First-principles data

single gas-phase pair of neutral Cl and I atoms, lowest electronic state found, unrestricted calculation by scalar-relativistic PBE0 (remark: unlike r2SCAN's) -> twice the total spin projection (2S_z) at 0.9 Å 0.00
(121) twin grain boundary in MnP-structure NiSi by RPBE (remark: not checked against measurements) -> σGB (grain boundary energy) 0.898 J/m²
gas-phase dissociation CoCp(CO)(N2)⁻ → Co(CO)(N2)⁻ + Cp by ωB97M-V//ωB97X-D3(BJ) (remark: not checked against measurements; the double hybrid and the other functionals disagree; spin-contaminated; the ion is at best metastable) -> E_diss at 0 K 3.11 eV
gas-phase dissociative ionization e⁻ + HfCl3(OtBu) → HfCl3⁺ + OtBu + 2 e⁻ by B2GP-PLYP-D3(BJ)//ωB97X-D3(BJ) (remark: not checked against measurements) -> thermochemical threshold Eth(0 K) 13.45 eV
β-Si3N4(0001) with mixed OH/NH termination (6.0 and 6.0 groups per nm², respectively), reaction Mo(CO)6 → Mo(CO)5* + CO, 1.50 nm² supercell by r2SCAN+rVV10 (remark: the slab has a lower form) -> length of the new Mo-O bond in the product 2.33 Å
a free-standing (112) film of 6 cation layers cut from anatase (I41/amd) TiO2, with 1 × (O replaced by NH) on each face per 29 Å² cell by PBEsol on r2SCAN+rVV10 geometries (remark: not checked against measurements; sensitive to the arrangement of H) -> unsigned vacuum potential jump ΔV_vac between opposite faces 0.01 eV
CH3N(C)CH2_ads on ruthenium (0001) by RPBE//rev-vdW-DF2 (remark: the same calculation in rev-vdW-DF2 missed its lab check) -> formation energy referenced to gas-phase CH4, NH3 and H2 4.07 eV
m-hafnium oxide, (Sn_Hf + v_O) complex, charge +1, spin 1/2, on the O site with 3 Hf at a mean 2.08 Å, about C1 symmetry, nucleus: Hf with 6 O at 2.01 to 2.21 Å, 3.38 Å from the atom with the most spin by PBEsol on HSE06 geometries (remark: this charge is never the stable one) -> integrated spin magnetization in the atom's Voronoi volume 0.032 electrons
cleavage of adsorbed CH2N into adsorbed CH2 and one N adatom on the (N,Ti)-terminated (100) face of TiN by harmonic transition-state theory on rev-vdW-DF2 (remark: this method missed its lab check on barriers; a much lower path may exist) -> log10 k_fwd (s⁻¹) at 200 °C -16.3, log10 k_fwd (s⁻¹) at 300 °C -11.4, log10 k_fwd (s⁻¹) at 400 °C -7.9, log10 of the reverse rate constant in s⁻¹ at 300 °C, per site at unit coverages 6.6
a-SiO2 (4.1 OH/nm²), S atom (in a molecule with no bond to the surface; bonded to H and C; accepting 2 H bonds from O) of intact adsorbed BuSH, surface coverage 0.69 nm⁻² by r2SCAN ΔSCF on r2SCAN+rVV10 geometries (remark: its lab check passed, but had no case like this; one small patch, and a learned potential made the glass; the surface is metastable, as it has a lower form) -> S 2p3/2 XPS binding energy referred to the vacuum level of the surface before adsorption and calibrated to a single measured peak 169.57 eV
boron nitride in F-43m, (Si_B + H_i) complex, charge 0, atom: Si with 1 H at 1.41 Å and 4 N at 1.71 to 1.76 Å, part of the defect by HSE06 ΔSCF on r2SCAN geometries (remark: such values missed their lab check; the frozen core may make Si's shifts 10 to 20% too large) -> Si 2p core-level binding energy shift relative to substitutional Si on the B site in charge state +1 -1.84 eV
aqueous-phase reaction of NH2O⁻ with Ge(GeH3)(OH)2-GeH3 (Ge cluster model) that breaks the Ge-Ge bond, explicit solvation by 3 further H2O, 1 mol dm⁻³ etchant, by an associative mechanism by PBE0-D3(BJ)/SMD//B3LYP-D4 (remark: this method missed its lab check; ωB97M-V's barriers for Ge and SiGe are far above those from measured etch rates) -> overall free-energy barrier ΔG‡ (25 °C, largest climb from the reactants or any earlier minimum) 76.7 kJ/mol, log10 of the reaction rate per bond in 1/s from the Eyring equation at 25 °C with 1 M etchant -0.6
a-MoO3 with 4.1 OH/nm² (Mo native oxide model), reaction Ru(EtCp)2 → C14H17Ru* + H* (by C-H scission; Ru(EtCp)2 = bis(ethylcyclopentadienyl)ruthenium), 1.46 nm² slab cell, gas phase at 10 Pa by transition-state theory on optB88-vdW//r2SCAN+rVV10 (remark: r2SCAN+rVV10 missed its lab check on sticking probabilities; a by-product's leaving isn't counted; a lower path may exist; an electron probably moves on adsorption; its electronic state is in doubt; one patch of a glass that a learned potential made; the adsorbed molecule is an ion; the product can fall back, so it assumes a further step that takes 1 s; with estimated vibrations) -> log10 of the site-normalized net reaction rate in s⁻¹ at 150 °C, with competing channels neglected -5.7, log10 of the site-normalized net reaction rate in s⁻¹ at 250 °C, with competing channels neglected -4.3, log10 of the site-normalized net reaction rate in s⁻¹ at 350 °C, with competing channels neglected -4.3, log10 of the site-normalized net reaction rate in s⁻¹ at 450 °C, with competing channels neglected -5.5
gas-phase dissociative electron attachment e⁻ + MoO2Cl2(SMe2) → MoO2Cl2⁻ + Me2S by PBE0-D3(BJ)//ωB97X-D3(BJ) (remark: not checked against measurements) -> thermochemical threshold Eth(0 K) -1.98 eV
gas-phase reaction WO2Cl2 + SiH4 → WO2HCl + SiH3Cl by r2SCAN-D4//PBE0-D3(BJ) (remark: not checked against measurements) -> ΔH_rxn at 298 K 51.4 kJ/mol
bare GaP (110) surface, reaction SiH4(g) → SiH3* + H* (dissociative adsorption; SiH3 goes to the P atom and H to the Ga atom) at two bonded surface atoms (bare Ga and bare P), 1.25 nm² supercell by r2SCAN+rVV10 -> length of the newly formed Si–P bond in the product 2.24 Å, length of the newly formed H–Ga bond in the product 1.55 Å
Si3N4/GaN (polar faces), N vacancy (charge -1; 5.1 Å into the amorphous Si3N4 from the interface at the Ga face (0001) of GaN; nearest its centre are Si at 1.4 Å, Si at 1.9 Å and N at 2.6 Å) in a stack by PBEsol on HSE06 geometries (remark: atoms' shifts narrowly missed their lab check; one small model of the interface; includes a wider rearrangement of the stack) -> defect-induced initial-state N 1s core-level shift for one atom 3.3 Å from the defect center -0.59 eV, initial-state ΔBE(Si 2p) due to the defect (single atom, lower ΔBE of 2 site types 3.3 Å from defect center) -0.77 eV, initial-state Si 2p core-electron binding energy shift (ΔCEBE) induced by the defect on one atom lying 3.3 Å from its centre, the higher in value of 2 classes at that radius -0.15 eV
zincblende Ge0.5Si0.5, W_i center, modeled as ordered, uncharged defect by PBEsol (remark: from a small supercell, whose images affect the defect strongly; the force constants are rough) -> diagonal element of the isotropic on-site force-constant matrix of W 15.4 eV/Å²
vacuum-separated HfO2 (101) slab containing 6 cation planes and constructed from the tetragonal structure (space group P42/nmc), indexed on a 3.6 × 3.6 × 5.2 Å cell, bare, doped with 1 Ce for Hf per 45 Å² cell, dopants in the outermost cation layer by one-shot HSE06 on r2SCAN+rVV10 orbitals and geometries (remark: the same calculation in r2SCAN+rVV10 missed its lab check; the doped film is only metastable) -> segregation energy from the film's middle (negative if favorable) -1.078 eV per Ce
gas-phase electron-impact dissociative ionization GeN + e⁻ → Ge⁺ + N + 2e⁻, parent molecule: germanium mononitride by PBE0-D3(BJ)//ωB97X-D3(BJ) (remark: not checked against measurements) -> thermochemical threshold Eth(0 K) 11.26 eV
V_O near the orthorhombic Hf0.5Zr0.5O2(100)/amorphous SiO2 interface, o-Hf0.5Zr0.5O2, 4.5 Å from interface 2, 1×Hf + 2×Zr coordination by TASK (remark: one site in one model; a metastable level in HSE06; the same calculation in HSE06 missed its lab check) -> position of the 0/-1 level above the valence-band top of orthorhombic Hf0.5Zr0.5O2 4.70 eV, position of the -1/-2 level above the valence-band top of orthorhombic Hf0.5Zr0.5O2 4.72 eV
SiHCl adsorbate on the silicon-terminated (112) face of tetragonal-phase WSi2 by optB88-vdW//rev-vdW-DF2 (remark: the same calculation in rev-vdW-DF2 missed its lab check) -> formation energy referenced to gas-phase SiH4, HCl and H2 -1.51 eV
amorphous In-Ga-Zn-O (In:Ga:Zn = 3:2:1), O atom (bonded to 2 In, 1 Ga and 1 Zn; 2.43 Å from the defect) at an O vacancy holding one H (charge -1; as H on metal; the missing O was bonded to 2 In and 2 Ga; nearest metals In at 2.0 Å, In at 2.3 Å, Ga at 2.3 Å, Ga at 2.3 Å and In at 2.9 Å) by LAK on r2SCAN geometries (remark: such values missed their lab check; a learned potential made the glass; it may ionize in a larger cell; metals trap two of the electrons, and in HSE06 such forms are almost never as stable as charge +1) -> C_Q(¹⁷O) -2.98 MHz
bare Ir(111), Si atom (in SiH; bonded to H, and to 3 Ir of the surface) of reacted SiH2I2 (split into SiH (on Ir), H (on Ir) and 2 × I (on Ir)), coverage 0.98 per nm² by r2SCAN ΔSCF on r2SCAN+rVV10 geometries (remark: its lab check passed, but had no case like this; other products may be lower) -> Si 2p3/2 BE (vs. EF, one-point calibration to experiment) 99.57 eV
amorphous In-Ga-Zn-O (In:Ga:Zn = 1:3:2), Zn atom (bonded to 4 O and 1 H; to 4 O without the defect; 2.06 Å from the defect) at interstitial H (charge -1; as H on metal; nearest metals Zn at 1.7 Å, Zn at 2.1 Å, Ga at 2.5 Å, In at 3.2 Å and Zn at 3.4 Å) by r2SCAN (remark: not checked against measurements; a learned potential made the glass; usually not the lowest form at this charge; without the cell's charged background, about 0.2 eV higher per unit of positive charge; with the core hole its sign may differ) -> initial-state ΔBE(Zn 1s) vs. the Zn mean in the defect-free film -0.19 eV, initial-state Zn 1s core-level binding energy shift relative to the same atom in the defect-free structure -0.37 eV
the reaction Hf(NH2)Cl* → HfCl* + NH2* on Hf/N-terminated HfN(100) by harmonic transition-state theory on optB88-vdW//rev-vdW-DF2 (remark: the same calculation in rev-vdW-DF2 missed its lab check on barriers; the program warned about an electronic state) -> log10 k_fwd (s⁻¹) at 200 °C -3.4, log10 k_fwd (s⁻¹) at 300 °C -0.5, log10 k_fwd (s⁻¹) at 400 °C 1.4, log10 of the reverse rate constant in s⁻¹ at 300 °C, per site at unit coverages 12.0
gaseous GeCl2I⁺, singlet, cation of: dichloroiodogermyl radical by ωB97X-D3(BJ) -> harmonic wavenumber of normal mode 1 of 6 in order of increasing frequency 104 1/cm, harmonic wavenumber of normal mode 2 of 6 in order of increasing frequency 135 1/cm, harmonic wavenumber of normal mode 3 of 6 in order of increasing frequency 139 1/cm, harmonic wavenumber of normal mode 4 of 6 in order of increasing frequency 293 1/cm, harmonic wavenumber of normal mode 5 of 6 in order of increasing frequency 505 1/cm, harmonic wavenumber of normal mode 6 of 6 in order of increasing frequency 544 1/cm
surface step AlI* + H* → Al* + HI* on a NiAl(110) surface terminated by both Al and Ni by r2SCAN+rVV10//rev-vdW-DF2 (remark: the same calculation in rev-vdW-DF2 missed its lab check; only an estimate, as no saddle converged) -> reaction barrier referenced to the separately adsorbed reactants 2.59 eV
amorphous InGaZnO4 (cooled at 3 K/ps), O atom (bonded to 1 In and 2 Zn; 1.68 Å from the defect) at interstitial H (charge +1; as a hydroxyl; nearest metals Zn at 2.4 Å, Zn at 2.4 Å, In at 2.6 Å, Zn at 2.7 Å and In at 2.9 Å) by r2SCAN (remark: not checked against measurements; a learned potential made the glass; without the cell's charged background, about 0.2 eV higher per unit of positive charge; with the core hole its sign may differ) -> initial-state ΔBE(O 1s) vs. the O mean in the defect-free film 0.06 eV, initial-state O 1s core-level binding energy shift relative to the same atom in the defect-free structure 0.32 eV
the reaction Rh(CO)* → Rh* + CO* on Al/Rh-terminated RhAl(110) by RPBE//rev-vdW-DF2 (remark: this method puts whole depositions too far uphill) -> reaction energy at infinite separation of the adsorbed species 0.15 eV
SiO_ads on rhodium (211) by optB88-vdW//rev-vdW-DF2 (remark: the same calculation in rev-vdW-DF2 missed its lab check) -> energy of adsorption (negative = exothermic) -3.77 eV, formation energy referenced to gas-phase H2O, SiH4 and H2 -2.55 eV
hafnium silicate in I41/amd, (v_O + v_O) complex, charge -1, spin 1/2, about C1 symmetry, nucleus: Hf with 7 O at 2.11 to 2.28 Å, 3.49 Å from the atom with the most spin by PBEsol on HSE06 geometries (remark: hardly checked against measurements for such a metal; this charge is never the stable one; the orbital term is left out, and may be large; the isotropic part lacks core polarization) -> A_iso(¹⁷⁷Hf) 42.6 MHz, axial part (A∥ − A_iso)/2 of the ¹⁷⁷Hf hyperfine tensor 5.06 MHz